According to RPBE-D3//r2SCAN+rVV10, adsorbed AlCl3 on the hydroxylated (-111) surface of monoclinic ZrO2, with 4.5 bridging OH groups per nm² (molecular adsorption, coverage 0.75 nm⁻²) (remark: not checked against measurements; counts from the monomer, though the vapour can be largely dimers; a bond of the surface opens) has an adsorption energy, defined as E(adsorbate/surface) − E(surface) − E(free adsorbate) of -3.01 eV.

According to RPBE-D3//r2SCAN+rVV10, SiCl$_{4}$ on clean α-Al$_{2}$O$_{3}$(1$\bar{1}$02) (molecular adsorption, coverage 0.82 nm⁻²) (remark: not checked against measurements; a bond of the surface opens) has an adsorption energy, defined as E(adsorbate/surface) − E(surface) − E(free adsorbate) of -1.68 eV.

At the rev-vdW-DF2//r2SCAN+rVV10 level, BCl$_{3}$ on chlorinated monoclinic HfO$_{2}$($\bar{1}$11) with 2.3 singly coordinated (terminal) and 6.9 bridging Cl per nm² (molecular adsorption, coverage 0.76 nm⁻²) (remark: not checked against measurements) shows an adsorption energy, defined as E(adsorbate/surface) − E(surface) − E(free adsorbate) of -0.31 eV.

According to ωB97M-V//r2SCAN+rVV10, SiH2(NEt2)2 adsorbed on Si(100)-(2×1), with one F on each dimer atom (molecular adsorption, coverage 0.42 nm⁻²) (remark: not checked against measurements) has an adsorption energy, defined as E(adsorbate/surface) − E(surface) − E(free adsorbate) of -0.69 eV.

According to ωB97M-V//r2SCAN+rVV10, COS on beta-Si$_{3}$N$_{4}$ (0001) having 6.0 NH$_{2}$/nm² plus 6.0 NH/nm² (molecular adsorption, coverage 0.67 nm⁻²) (remark: not checked against measurements) has an adsorption energy, defined as E(adsorbate/surface) − E(surface) − E(free adsorbate) of -0.28 eV.

According to ωB97M-V//r2SCAN+rVV10, GaEt3 adsorbed on dried amorphous SiO2, with strained, exposed Si and 1.4 free OH per nm² (molecular adsorption, coverage 0.69 nm⁻²) (remark: the same calculation in r2SCAN+rVV10 missed its lab check; one small patch, and a learned potential made the glass; the surface is metastable, as it has a lower form; at best metastable, as a reacted form is lower in r2SCAN+rVV10) has an adsorption energy, defined as E(adsorbate/surface) − E(surface) − E(free adsorbate) of -0.95 eV.

According to rev-vdW-DF2, (CH$_{3}$)$_{3}$CNH$_{2}$ adsorbed on the Ru(0001) surface (remark: this method missed its lab check) has an energy of adsorption (negative = exothermic) of -1.44 eV and a reaction energy to form it from the gases CH$_{4}$, NH$_{3}$ and H$_{2}$ of 1.16 eV.

According to HSE06-D3//r2SCAN+rVV10, SiF$_{4}$/Si$_{0.5}$Ge$_{0.5}$(100)-p(2×2), bare surface, buckled dimers (molecular adsorption, coverage 0.82 nm⁻²) (remark: the same calculation in r2SCAN+rVV10 missed its lab check; one random arrangement of the alloy; at best metastable, as a reacted form is lower in r2SCAN+rVV10) has an adsorption energy, defined as E(adsorbate/surface) − E(surface) − E(free adsorbate) of -0.37 eV.